{"formula": "Ti2WSiC4", "sg": "No. 156", "xc": "RPA@r²SCAN", "formation energy from the elements [eV/atom]": 0.07}
{"formula": "BaTi2HfO6", "sg": "P4/mmm", "xc": "r²SCAN", "mass density [g/cm³]": 7.113, "mean nearest-neighbour distance [Å]": 2.073, "cell length a [Å]": 3.927, "unit cell dimension c [Å]": 7.684, "mean Hf-site bond distance (CN = 12) [Å]": 2.620}